Task: estimate the r²SCAN result for TiVW$_{14}$ (Cmmm).
Answer: V–W nearest-neighbor distance 2.72 angstrom, W–W nearest-neighbor distance 2.72 angstrom and Ti–W nearest-neighbor distance 2.73 angstrom

Task: estimate the r²SCAN result for YIrO4 (P21/c).
Answer: Ir–O nearest-neighbor distance 1.91 angstrom and Y–O nearest-neighbor distance 2.18 angstrom

Q: What does r²SCAN give for LuNi$_{4}$Au (F$\bar{4}$3m)?
A: The Ni–Ni nearest-neighbor distance is 2.41 angstrom, the Lu–Ni nearest-neighbor distance is 2.84 angstrom and the Ni–Au nearest-neighbor distance is 2.84 angstrom.

Q: What does r2SCAN+rVV10 give for Rb(NH$_{3}$)$_{2}$I (C2/c)?
A: The N–H nearest-neighbor distance is 1.02 angstrom, the H–I nearest-neighbor distance is 3.00 angstrom and the Rb–N nearest-neighbor distance is 3.03 angstrom.